Formula, Symmetry, System, Functional, Remark, Result
4H-SiC, P6_3mc, "F–Ga defect pair (FC–GaSi), 4H polytype, charge 0, Cs symmetry, local vibrational mode: the only one, mainly a stretch of Si-F, in a phonon gap", r²SCAN, "its lab check passed, but had no case like this", ²⁸Si→³⁰Si isotope shift of the harmonic frequency for one Si atom 1.65 Å from the defect's F -7.5 cm-1
wurtzite GaN, P63mc, "Ge on Ga's site next to Li on Ga's site, charge -1, Cs symmetry, local vibrational mode: the 6th highest of 8, in a phonon gap", r²SCAN, "its lab check passed, but had no case like this", change in harmonic vibrational wavenumber on substituting ⁶Li for ⁷Li in the defect 8.3 cm-1